Calculated properties

compound & space group & case & theory & remark & result \\
\hline
the reaction AlH2(N(CH3)2)* → AlH2* + N(CH3)2* on Al-terminated NiAl(100) & - & - & r²SCAN+rVV10//rev-vdW-DF2 & the same calculation in rev-vdW-DF2 missed its lab check & activation barrier from the adsorbed reactant 1.04 eV; energy of the transition state relative to the gas-phase reactant -2.43 eV \\
reaction Zr(CH3O)(MeCp)(CH3)* → Zr(CH3O)(CH3)* + (MeCp)* on Al-terminated D023-ZrAl3(110) & - & - & rev-vdW-DF2 & the barrier may be too low, as DFT didn't follow the whole path; a much lower path may exist & Zr-C distance in the transition state (breaking bond) 3.15 Å; magnitude of the transition state's imaginary frequency (rigid slab) 18 cm-1; net Bader charge on the adsorbate in the transition state -1.02 e; zero-point correction to the forward barrier -0.08 eV \\
amorphous Ga$_2$O$_3$ & - & mean spectrum of 8 random O atoms, non-defective cell, melt-quench realization 6, spectrum broadened by 1 eV, photon energies calibrated using the experimental ZnO peak & r²SCAN with half a core hole & not checked against measurements; a learned potential made the glass & peak cross-section of the O K-edge absorption (1st of 2 peaks) 0.98 Mb; peak cross-section of the O K-edge absorption (2nd of 2 peaks) 1.07 Mb \\
monoclinic Hf$_{0.75}$Zr$_{0.25}$O$_2$ (P21/c) alloyed with Ge at 6.25% of the metal sites & - & relaxed lattice parameters and positions (zero stress), one Hf$_{23}$Zr$_7$Ge$_2$O$_{64}$ SQS, no configurational averaging & r²SCAN+rVV10 & - & density 8.944 g/cm³; effective polar phonon frequency 343 cm-1 \\
the reaction AlI3* → AlI2* + I* on Al/Ir-terminated IrAl(110) precovered with 3.9 Al per nm² & - & 1.02 nm² cell & optB88-vdW//rev-vdW-DF2 & the same calculation in rev-vdW-DF2 missed its lab check on clean surfaces' barriers & energy of the transition state relative to the gas-phase reactant -2.47 eV; energy of the transition state less that on the clean surface, both relative to the gas 0.67 eV \\
zinc-blende Si$_{0.5}$Ge$_{0.5}$ & F$\bar{4}$3m, no. 216 & point defect Co$_\text{Si}$, an ordered alloy, charge -2, spin 3/2, about Td symmetry, nucleus: Si with 4 Ge at 2.39 to 2.41 Å, 3.92 Å from the atom with the most spin, mean of 12 alike & r²SCAN on HSE06 geometries & rough, as it's sensitive to the k-mesh; the isotropic part lacks core polarization & isotropic ²⁹Si hyperfine coupling a -6.42 MHz; axial ²⁹Si hyperfine coupling b (A∥ = a + 2b) -0.73 MHz \\
adsorbate-free cubic-phase TaN(100) with structural distortion & - & C atom (bonded to 3 H and C; one of 4 alike) of intact adsorbed SiH2(NEt2)2, adsorbed at a surface density of 0.65 × 10¹⁴ per cm² & RPBE ΔSCF on r²SCAN+rVV10 geometries & not checked against measurements; the thin slab distorts; the surface is metastable, as it has a lower form; the slab is probably too thin, so it may be 0.4 eV off; the hole is probably overscreened in this small cell & core-level C 1s binding-energy shift (relative to C bonded to 3 H and C in gaseous SiH2(NEt2)2, after adding the adsorbate-free surface's work function) -0.68 eV \\
isolated Ir adatom at the A-type step (square microfacet) of Hf(0001) & - & - & transition-state theory on r²SCAN+rVV10 with PBEsol's prefactor & this method missed its lab check on barriers; the slab's magnetism may be an artefact & rate per path of hopping along the step's foot (25 °C) 0.00032 s⁻¹; rate per path of hopping along the step's foot (100 °C) 0.50 s⁻¹; rate per path of hopping along the step's foot (250 °C) 2200 s⁻¹; rate per path of hopping along the step's foot (400 °C) 230000 s⁻¹ \\
gas-phase formation of RhCl4F2 and HF from RhCl3F3 and HCl by protonolysis & - & - & CCSD(T)//ωB97X-D3(BJ) & the same calculation in ωB97M-V missed its lab check on transition metals' reaction enthalpies; a large T1 diagnostic; a ground state's spin is unsure; a species has a lower, rearranged form & reaction enthalpy at 298 K -75.2 kJ/mol \\
Ga-Zn-O in the amorphous phase (Ga:Zn at. ratio 1:1) & - & O atom (bonded to 2 Ga and 1 Zn; 3.31 Å from the defect) at an O vacancy holding one H (charge +1; as H on metal; the missing O was bonded to 2 Ga and 2 Zn; nearest metals Ga at 1.8 Å, Ga at 2.1 Å, Zn at 2.4 Å, Zn at 2.4 Å and Zn at 3.5 Å) & HSE06 on r²SCAN geometries & such values missed their lab check; a learned potential made the glass & quadrupole coupling C_Q of ¹⁷O 5.57 MHz \\
the reaction cyclo[CCHCH(O)CHCH]* + O* → cyclo[CCCHCH(O)CH]* + OH* on Rh(100) & - & - & optB88-vdW//rev-vdW-DF2 & not checked against measurements & reaction energy (each species adsorbed separately) 0.10 eV \\
HfZrO4 & Pc & C on O's site next to Ta on Hf's site, an ordered alloy, in its lowest form at each charge & r2SCAN & not checked against measurements & relaxation volume (charge -1, Fermi level at the valence band top) 3.3 Å³; relaxation volume (charge -1, Fermi level at the conduction band bottom) 1.2 Å³; slope of the formation energy with tensile biaxial strain in the (001) plane (charge -1, Fermi level at the valence band top) -34 meV/%; slope of the formation energy with tensile strain under uniaxial stress along [100] (charge -1, Fermi level at the valence band top) 7 meV/% \\
interstitial H near the interface of HfSiO4 on Si(001) & - & 0.1 Å into the Si from interface 1, the upper (001) face of Si against HfSiO4, bonded to 1 O at charge +1, bonded to 1 Si at charge -1, Fermi level at the VBM of Si, against H2 molecules & r2SCAN & one site in one model; its rebonding leaves an atom further out short of a bond; not checked against measurements & formation energy (charge 0) 1.26 eV \\
a-In–Ga–Zn–O with cation ratio In:Ga:Zn = 1:2:1 & - & Ga atom (bonded to 5 O; 3.71 Å from the defect) at an O vacancy holding one H (charge +1; as H on metal; the missing O was bonded to 1 In and 2 Zn; nearest metals Zn at 1.9 Å, In at 1.9 Å, Zn at 1.9 Å, Ga at 3.5 Å and Ga at 3.7 Å) & r2SCAN & not checked against measurements; a learned potential made the glass; includes a lasting rearrangement of the glass; without the cell's charged background, about 0.2 eV higher per unit of positive charge; with the core hole its sign may differ & initial-state Ga 1s binding-energy shift (relative to its element's mean in the defect-free film) -0.12 eV; initial-state Ga 1s binding-energy shift (relative to the same atom without the defect) 0.26 eV \\
Ga-Zn-O in the amorphous phase (Ga:Zn at. ratio 1:2) & - & O atom (bonded to 1 Ga and 2 Zn at 1.87 to 2.06 Å), sample 7, generated by quenching, no defect introduced & r2SCAN & such values missed their lab check; a learned potential made the glass & quadrupole coupling C_Q of ¹⁷O -3.09 MHz; field-gradient asymmetry η 0.71 \\
gas-phase dissociation Si(OMe)3(acac) → Si(OMe)2(acac) + OCH3 & - & acac: acetylacetonato & r²SCAN-D4//ωB97X-D3(BJ) & not checked against measurements & bond dissociation energy at 0 K 2.77 eV \\
polar orthorhombic (Pca21) HfO$_2$ with Ti on 12.5% of the cation sites & - & Hf$_{28}$Ti$_4$O$_{64}$ SQS supercell, one configuration, matched to the polar phase's (111) plane at -2% biaxial strain, own lowest-energy orientation & HSE06 on r²SCAN+rVV10 geometries & not checked against measurements & energy relative to the polar Pca21 film 0.0 meV per formula unit \\
host N atom near the interface of Si$_3$N$_4$ on Si(001) & - & 0.1 Å into the Si from interface 1, total charge +1, reaction: H in a bond of the channel → H on the interface's N & HISS & one path at one site in one model; not checked against measurements & forward barrier 1.31 eV \\
formation of IrH(SiH$_2$Cl)Cl(PF$_3$)$_3$ from IrH(PF$_3$)$_3$ and SiH$_2$Cl$_2$ by gas-phase oxidative addition & - & - & PW6B95-D3(BJ)//ωB97X-D3(BJ) & the same calculation in ωB97M-V missed its lab check on activation energies & activation enthalpy at 298 K (from separated reactants, singlet path) 17.0 kJ/mol \\
Hf-doped GaN (P63mc, 2.78% of Ga sites substituted, 1.2×10²¹ cm⁻³) & - & periodically repeated neutral dopants, lattice constants fixed at the undoped r2SCAN values, no SOC & r2SCAN & the same calculation in HSE06 missed its lab check & calculated change in the band gap (undoped host with as many electrons in jellium) -0.023 eV; rise of the absorption edge (undoped host with as many electrons in jellium) 1.509 eV; optical effective mass (undoped host with as many electrons in jellium) 0.462 m_e; unscreened plasma energy (undoped host with as many electrons in jellium) 1.91 eV \\
(2×1)-reconstructed silicon (100) surface with one chlorine atom bonded to each dimer atom & - & one impact of a neutral 50 eV Ar atom, incident at 55° from the normal, on a line that passes 0.91 Å from Cl 1.9 Å above the top and 1.65 Å from Si 1.2 Å below the top, slab at 0 K & r2SCAN & not checked against measurements; a longer run might end differently; one trajectory, not a mean & lasting energy change (of the relaxed slab and whatever left it, at rest, over the untouched slab and the free projectile) 4.10 eV \\
gaseous Al(CF3)2 & - & name: bis(trifluoromethyl)aluminium & binary-encounter-Bethe (BEB) theory on G0W0 levels//ωB97X-D3(BJ) & not checked against measurements & total electron-impact ionization cross section at 70 eV 12.1 Å²; total electron-impact ionization cross section at 100 eV 12.8 Å²; total electron-impact ionization cross section at 200 eV 11.5 Å²; total electron-impact ionization cross section at 500 eV 7.53 Å²; total electron-impact ionization cross section at 1000 eV 4.77 Å² \\
HfSiO$_4$ (hafnium silicate) & I4$_1$/amd, no. 141 & Al$_\text{Si}$–Al$_\text{Si}$ pair, charge 0, atom: O with 1 O at 1.49 Å, 1 Al at 1.85 Å and 1 Hf at 2.12 Å, 1.9 Å from the defect & r2SCAN & - & Bader charge of O (ground state) -0.79 e; change in the Bader charge of O (from the perfect crystal) 0.69 e \\
cassiterite (tin dioxide) & - & V$_\text{O}$–Ga$_\text{Sn}$ pair, charge +2, spin 1/2, about Cs symmetry, nucleus: Sn with 6 O at 2.02 to 2.20 Å, 2.2 Å from the atom with the most spin & DD-PBE0 on HSE06 geometries & the isotropic part lacks core polarization & isotropic ¹¹⁹Sn hyperfine coupling a 118 MHz; axial ¹¹⁹Sn hyperfine coupling b (A∥ = a + 2b) 6.12 MHz \\
one Rh atom on free-standing monolayer h-BN with a six-atom hole (one ring) whose 6 rim atoms each carry one H & - & at the transition state for passing through & r²SCAN+rVV10 & - & shortest Rh-H distance 2.14 Å \\
Na adatom on Cu(110) & - & - & r²SCAN+rVV10 & this method missed its lab check on metal adatoms & adsorption energy from the free atom (negative if bound) -2.110 eV \\
Pd$_2$Si (palladium silicide) & P$\bar{6}$2m, no. 189 & free-standing (0001) slab, 1.25 nm thick,, atomic layers: 7, termination: Pd/Si on both faces, cut 1.75 Å above the next Pd/Si layer, temperature: 300 K, transport direction: [1$\bar{1}$00] & PBEsol on rescaled r²SCAN geometries & not checked against measurements & ballistic conductance per width 4.06 G₀/nm; ballistic conductance per cross-sectional area 0.254 ×10¹⁵ S/m²; ratio to the bulk's ballistic conductance per area 0.736; ratio to the bulk's conductivity (at the same constant relaxation time) 0.862 \\
H-precovered InN(0001) & - & reaction N2H4(g) + H* → N2H3* + H2(g) (exchange with a surface group; the molecule's H atom bonds to the surface group's H atom, and the rest of the molecule stays on the surface) at a surface In atom, H on 3 of every 4 surface atoms, 1.30 nm² slab cell & transition-state theory on RPBE//r²SCAN+rVV10 & not checked against measurements; other bonds change too & log10 of the rate constant of crossing the barrier in s⁻¹ (from the adsorbed state, 400 °C) 7.9; log10 of the rate constant of crossing the barrier in s⁻¹ (from the adsorbed state, 550 °C) 8.9; log10 of the rate constant of crossing the barrier in s⁻¹ (from the adsorbed state, 700 °C) 9.6 \\
In-Ga-O in the amorphous phase (In:Ga at. ratio 1:1) & - & O atom (of those within 4 Å) whose 1s level changes most at an O vacancy (charge +2) & LAK with a full core hole on r²SCAN geometries & such values missed their lab check; a learned potential made the glass; some sites aren't minima in HSE06; some sites include a lasting rearrangement of the glass & shift of the centroid of the O K-edge absorption (relative to the same atom without the defect, mean over 38 sites) -0.08 eV; shift of the centroid of the O K-edge absorption (relative to the same atom without the defect, lowest of 38 sites) -0.57 eV; shift of the centroid of the O K-edge absorption (relative to the same atom without the defect, highest of 38 sites) 0.59 eV; scatter (1σ) of the shift of the centroid of the O K-edge absorption (over 38 sites) 0.26 eV; shift of the centroid of the O K-edge absorption (relative to the same atom without the defect, mean over the 10 sites where it's bonded to 2 In and 1 Ga) -0.09 eV; shift of the centroid of the O K-edge absorption (relative to the same atom without the defect, mean over the 3 sites where it's bonded to 2 In and 2 Ga) -0.23 eV \\
outward H diffusion step at the RuAl(110) surface terminated by Al and Ru & - & 1.3 H atoms/nm², from the lowest-energy site at a depth of 2.15–4.3 Å to the lowest-energy site within 2.15 Å below the surface & r²SCAN+rVV10 on rescaled rev-vdW-DF2 geometries & not checked against measurements; the slab may have a lower magnetic state & overall barrier (without zero-point energy) 0.21 eV \\
H/Ge(001)-(2×1) & - & reaction SiH4(g) + H* → SiH3* + H2(g) (exchange with a surface group; the molecule's Si atom gives one of its own H atoms to the leaving group, and takes the surface's) at a surface Sn atom next to Ge, periodic surface cell, 2.56 nm² & HSE06-D3(BJ)//r²SCAN+rVV10 & not checked against measurements; a lower path may exist & activation barrier (from the adsorbed state) 2.45 eV; transition-state energy (relative to the separated reactants) 2.15 eV; reverse barrier (from the adsorbed products) 2.64 eV; overall barrier (largest rise from any state to a later one, desorption included) 2.45 eV \\
clean (111) facet of bixbyite-structured In$_2$O$_3$ & - & N atom (bonded to 2 C, and to In of the surface) of intact adsorbed pyridine, adsorbed at a surface density of 0.56 × 10¹⁴ per cm² & r²SCAN on r²SCAN+rVV10 geometries & - & Bader charge of N (ground state) -1.35 e; Bader charge of N (with the core hole, counting its charge) -1.21 e; adsorbate's gain of Bader electrons with the core hole (which overstates the charge transfer) 0.28 \\